Calculated properties

Within HSE12s, a thin (100)-oriented layer of CoSn2 (about 13 Å thick) is found to have an electronic DOS in a window of about ±0.2 eV centered on the Fermi energy of 0.453 states/eV per atom.

a (11-20)-oriented TaVB4 surface (P6/mmm, hexagonal) (9.1 Å film) was studied in hybrid DFT (HSE06), where its electronic DOS in a window of about ±0.2 eV centered on the Fermi energy equals 0.248 states/eV per atom.

Within DFT (r2SCAN), a (110)-oriented Heusler HfNi2Al surface (4.3 Å film) is found to have an electronic DOS in a window of about ±0.2 eV centered on the Fermi energy of 0.895 states/eV per atom.

a (110)-oriented Ti2WAl surface (Fm-3m, cubic) (11.1 Å film) was studied in DFT (r2SCAN) (remark: doubtful: the average over energy may be far from the value at the Fermi level itself, and can even change the other way), where its electronic DOS in a window of about ±0.2 eV centered on the Fermi energy equals 0.897 states/eV per atom.

a (100)-oriented ScPt2Zn surface (I-4m2, tetragonal) (7.6 Å film) was studied in HSEsol, where its electronic DOS in a window of about ±0.2 eV centered on the Fermi energy equals 0.381 states/eV per atom.

Mn2Rh3Ge (P-3m1, trigonal) was studied in BEEF-vdW, where its electronic DOS in a window of about ±0.2 eV centered on the Fermi energy equals 0.257 states/eV per atom, its spin polarisation of the electronic states near the Fermi level equals 77.48 % and its maximum local spin moment equals 3.655 μ_B.

a (100)-oriented Ta2NbGe2 surface (P4/mbm, tetragonal) (6.8 Å film) was studied in WC, where its electronic DOS in a window of about ±0.2 eV centered on the Fermi energy equals 0.927 states/eV per atom.

Within rMS-RPBEl, a (001) film of La3Pt3P2 (about 8 Å thick (on the ordered crystal's own axes), with Ag for the outermost Pt) is found to have an electronic DOS in a window of about ±0.2 eV centered on the Fermi energy of 0.606 states/eV per atom.

a (100)-oriented Fe5Ni7 surface (C2/m, monoclinic) (5.3 Å film) was studied in DFT (r2SCAN), where its electronic DOS in a window of about ±0.2 eV centered on the Fermi energy equals 0.933 states/eV per atom, its spin polarisation of the electronic states near the Fermi level equals -64.01 % and its maximum local spin moment equals 3.252 μ_B.

a (110)-oriented Zr4AgZn surface (P4/mmm, tetragonal) (9.2 Å film) was studied in DFT (LDA), where its electronic DOS in a window of about ±0.2 eV centered on the Fermi energy equals 1.274 states/eV per atom.

Within DFT (r2SCAN), MgGa (P-6m2, hexagonal) is found to have an electronic DOS in a window of about ±0.2 eV centered on the Fermi energy of 0.343 states/eV per atom and an average band velocity magnitude at EF of 12.75 10⁵ m/s.

A two-dimensional (2D) nanosheet of Hf3TaSe8 (P2/m, monoclinic) (2 layers) was studied in HSE06+D3(BJ), where its electronic DOS in a window of about ±0.2 eV centered on the Fermi energy equals 0.241 states/eV per atom.